With DD-PBE0 on HSE06 geometries, we obtain for Cr(Al) in α-alumina (charge +1, spin 1, about C1 symmetry, nucleus: Al with 6 O at 1.83 to 2.01 Å, 2.83 Å from the atom with the most spin, mean of 2 alike) (remark: the sign means little, as η is near 1) a quadrupole coupling constant CQ(²⁷Al) of -2.27 MHz.
With DD-PBE0 on HSE06 geometries, we obtain for the (Zn(Sn)–Al(Sn)) defect complex in tetragonal rutile tin dioxide (charge -2, spin 1/2, about Cs symmetry, nucleus: Al with 6 O at 1.88 to 2.01 Å, part of the defect, 2.01 Å from the atom with the most spin) a quadrupole coupling constant CQ(²⁷Al) of -2.31 MHz and a site spin magnetisation (Voronoi-cell integration) of -0.007 electrons.
Calculations on an O atom (bonded to 3 Ga; 2.73 Å from the defect) at an O vacancy (charge 0; the missing O was bonded to 2 Ga and 1 Zn; nearest metals Ga at 1.6 Å, Ga at 1.7 Å, Zn at 2.6 Å, Ga at 3.0 Å and Ga at 3.3 Å) in amorphous GaZnO_x (Ga/Zn = 5/1) with HSE06 on r2SCAN geometries (remark: such values missed their lab check; a learned potential made the glass) yield a C_Q(¹⁷O) of 6.29 MHz.
With r²SCAN, we obtain for vacancy-assisted iron migration in cubic titanium carbide in Fm-3m (substitutional on the Ti site, paired with V_Ti) (remark: not checked against measurements) a binding energy of the solute–vacancy pair (positive values mean binding) of 0.74 eV.
Calculations on a free-standing (101) film of 6 cation layers cut from tetragonal (P42/nmc) ZrO2 (indexed on a 3.6 × 3.6 × 5.2 Å cell, with 2 H2O taken up on each face, doped with 1 Al for Zr and 1 interstitial H per 45 Å² cell, dopants in the middle layers) with PBEsol on r2SCAN+rVV10 geometries (remark: not checked against measurements; the doped film is only metastable; sensitive to the arrangement of H) yield an absolute change in vacuum-level offset upon doping of 0.11 eV.
Calculations on an In atom (bonded to 5 O; to 6 O without the defect; 3.22 Å from the defect) at interstitial H (charge -1; as a hydroxyl; nearest metals In at 2.5 Å, In at 2.6 Å, In at 2.7 Å, In at 2.8 Å and In at 2.9 Å) in In2O3 with an amorphous structure with HSE06 on r2SCAN geometries (remark: such values missed their lab check, which had only other elements; a learned potential made the glass; it may ionize in a larger cell; metals trap two of the electrons, and in HSE06 such forms are almost never as stable as charge +1; includes a lasting rearrangement of the glass) yield a nuclear quadrupole interaction constant C_Q(¹¹⁵In) of 228 MHz.
With PBEsol on rescaled r2SCAN geometries, we obtain for a free-standing 0.71 nm thick (111) film of Ag in Fm-3m (3 atomic layers, with 6.9 F atoms/nm² adsorbed in an ordered layer on the top face) an electronic density of states D(EF) per atom of the conducting material of 0.261 states/(eV atom).
With r2SCAN with HSE06 band edges, we obtain for Li(In) in cubic Al3InP4 in P-43m (ordered alloy) (remark: a further charge may be stable) a q_max (stable charge states) of 0.00 e and a lowest charge state that is stable of -2 e.
Calculations on the (P(C)–Mg(Si)) defect complex in 4H-silicon carbide (S = 1/2 defect in 4H, Q = 0, occupying C_k and Si_k, ~Cs symmetry) with PBEsol on HSE06 geometries yield a spin population summed over all C atoms of 0.86 electrons, a spin population summed over all Mg atoms of 0.04 electrons, a spin population summed over all P atoms of 0.02 electrons and a spin population summed over all Si atoms of 0.08 electrons.
With B3LYP-D4/C-PCM with no outer waters, we obtain for [RhCl3(H2O)3] in water (geometry: octahedral, multiplicity: 1) an O–H distance for the bond involving the most positive hydrogen atom of 0.975 Å, a zero-point energy of 212.0 kJ/mol and a coordination number of the Rh center of 6.
Calculations on one impact of a neutral 25 eV Ar atom on α-quartz SiO2(0001) with 9.7 geminal silanols per nm², Cl-substituted at 6.3 OH sites per nm² (incident along the normal, aimed at a point 0.1 Å from the highest Si atom, on a line that passes 1.97 Å from Cl 2.7 Å above the top and 1.32 Å from H 1.7 Å above the top, slab at 0 K, at the moment of the greatest force on the projectile) with PBEsol on r2SCAN geometries (remark: not checked against measurements; one trajectory, not a mean) yield a potential energy change ΔE_pot from the resting slab and far-off projectile of 10.80 eV.
Calculations on the CH4* → CH3* + H* step on the (001) face of Al/Cu-terminated η2-CuAl, indexed with b < c < a with rev-vdW-DF2 (remark: this method missed its lab check) yield an activation energy from the adsorbed reactant of 1.42 eV and a saddle-point energy with respect to the gaseous reactant of 1.29 eV.
Calculations on the bound vacancy–helium pair in hexagonal cobalt in P63/mmc (FM, vacancy-trapped He coordinated by 12 Co, relative to He gas, vacancy formation counted) with PBEsol on rescaled RPBE geometries (remark: not checked against measurements) yield a solution energy E_sol excluding zero-point energy of 4.28 eV and a solution energy including RPBE zero-point energy of 4.35 eV.
With HSE06+D3(BJ)//r2SCAN+rVV10, we obtain for one Mn adatom on Si(111):H (one H on each surface Si) (surface reaction allowed) (remark: the same calculation in r2SCAN+rVV10 missed its lab check; an atom lies within the surface; it reacts with the surface, and a lower structure may well be missing) a binding energy relative to the free atom (positive = bound) of 0.64 eV.
With rev-vdW-DF2, we obtain for Al(N(CH3)2)3 adsorbed on Al/Sc-terminated Al3Sc(111) precovered with 3.4 N(CH3)2 per nm² (supercell area of 2.03 nm²) (remark: this method missed its lab check on clean surfaces) an E_ads (negative if bound) of -0.58 eV.
Calculations on the band of the O-H stretch of weakly hydrogen-bonded OH bonded to three La (the lower in wavenumber of 2 such; one mode per cell) at the reacting site before the step O-H* + O-HfCl3* → (O)2HfCl2* + HCl (earlier: HfCl4 binds at O-H and loses Cl as HCl) on hydroxylated h-La2O3(0001) slab carrying 10.0 OH groups per nm² (1.2 nm² surface cell) with GGA-PBEsol (remark: such values missed their lab check in r2SCAN+rVV10; one of several forms of this termination) yield a harmonic vibrational frequency of 3484 cm^-1.